| Compound | Method | Eg (300 K, r2SCAN phonons) [eV] |
|---|---|---|
| lithium niobite (LiNbO2) | HSE06's gap, shifted by Allen-Heine-Cardona theory (r2SCAN) and a learned potential's expansion (of a structure that only it relaxed) | 2.08 |
| B3 BeSe | HSE06's gap, shifted by Allen-Heine-Cardona theory (r2SCAN) and a learned potential's expansion (of a structure that only it relaxed) | 3.29 |